Calculated properties

| compound | space group | theory | result |
|---|---|---|---|
| CsZn4P2As | P4/mmm | PET-MAD-S 1.6 (machine-learned potential) | C44 22.47 GPa; Hill-averaged Poisson ratio 0.229; speed of sound (longitudinal, polycrystalline) 3.904 km/s; shear sound speed (polycrystalline) 2.314 km/s; Debye temperature (elastic) 272.1 K |
| TaRhCoCu | F-43m | HSE06 | C44 127.4 GPa; Hill-averaged Poisson ratio 0.354 |
| Ti3Au2Ga | P4/mmm | PET-OMAD-S (machine-learned potential) | C44 93.01 GPa; Hill-averaged Poisson ratio 0.346; speed of sound (longitudinal, polycrystalline) 4.307 km/s; shear sound speed (polycrystalline) 2.090 km/s; Debye temperature (elastic) 278.6 K |
| SnSi6C7 | I-4m2 | PET-OMAD-S (machine-learned potential) | C44 183.9 GPa; Hill-averaged Poisson ratio 0.196; calculated Vickers hardness (empirical relation) 23.07 GPa; speed of sound (longitudinal, polycrystalline) 10.07 km/s; shear sound speed (polycrystalline) 6.190 km/s; Debye temperature (elastic) 913.2 K |